Computed values

At the r2SCAN level, the Ga-O pair (Ga on Si's site and O off-centre on a vacant Ni site) in NiSi (Pnma, no. 62) (MnP-type, 96-site supercell, pair separation 2.95 Å, lattice-site separation 2.26 Å, no common host neighbors, O coordinated by 3 Si) shows a d_min(O-Si) of 1.74 Å and an off-centre shift of oxygen relative to its lattice site of 1.14 Å.